Simulation summary

CuAl₂ (copper dialuminide) (I4/mcm, tetragonal), randomly distributed Si_Al substitutional defects, 11.9 defects per 100 lattice sites, i.e. 18% of the Al sublattice by GGA-PBEsol → typical Si–Si nearest-neighbor distance 3.14 Å, typical distance d(Si–Cu) to the closest Cu atom 2.48 Å, typical distance d(Si–Al) to the closest Al atom 2.58 Å, typical Cu–Cu nearest-neighbor distance 2.41 Å, typical distance d(Cu–Al) to the closest Al atom 2.52 Å, typical Al–Al nearest-neighbor distance 2.70 Å